Computed values

Pt-Cu compound PtCu2, (001) surface slab, about 11 Å thick, with Fe for the outermost Cu
functional: HSE06
density of states within about 0.2 eV of the Fermi level: 0.302 states/eV per atom
spin polarisation near the Fermi level: -23.34 %
largest spin moment on one atom: 3.723 μB

titanium gold carbide (Ti2Au2C) (space group R-3m), (10-11)-oriented surface, 10.5 Å film
functional: r²SCAN
surface energy: 1.6 J/m²

Na2TiTeO6 (space group R-3), (11-20)-oriented surface, 5.4 Å film
functional: HSE06
ionization potential: 7.1 eV

La8Al2Ge (space group C2/m), (001) surface, 13.4 Å film
functional: HSEsol
remark: doubtful: it includes the strain energy of another functional's geometry
surface energy: 0.9 J/m²

Ba-Ir-Ga-Sn compound BaIr2GaSn (space group P4/nmm), (100)-oriented surface, 8.9 Å film
functional: r²SCAN
work function: 3.4 eV

HgZn6S5Se2 (space group R3m), neutral Zn vacancy (site 4 of 6), 42-atom cell
functional: vdW-DF3-opt1
computed widest gap near the Fermi level: 0.681 eV
computed gap between filled and empty levels: 0.000 eV

Pb6SeTe5 (space group Pmmm), neutral Pb vacancy defect (site 2 of 4), 24-atom cell, from the pure elements
functional: PBEsol
formation energy: 2.0 eV

calcium magnesium aluminum nitride (CaMg2Al2N4) (space group Cm)
functional: v2-sregTM
onset of strong absorption (10 per μm): 3.634 eV
reflectance at 589 nm: 17.05 %
refractive index at 589 nm: 2.407
extinction coefficient at 589 nm: 0.000
refractive index at 193 nm: 2.100
extinction coefficient at 193 nm: 1.184

manganese iron silicide (MnFe2Si) (space group Fm-3m)
functional: optPBE-vdW
density of states within about 0.4 eV of the Fermi level: 0.816 states/eV per atom
spin polarisation near the Fermi level: 85.97 %
largest spin moment on one atom: 2.436 μB

Au-Ag-Cu compound Au5Ag6Cu (space group Immm), (001)-oriented surface, 18.1 Å film
functional: HSE06
computed band gap: 0.0 eV

Ru-Ir compound RuIr3 (space group P4/mmm), (110)-oriented surface, 5.7 Å film
functional: r2SCAN+SOC
surface energy: 3.2 J/m²

Ag3ZnIn3 (space group P63/mmc), (0001) surface, 6.7 Å film
functional: r²SCAN
surface energy: 0.8 J/m²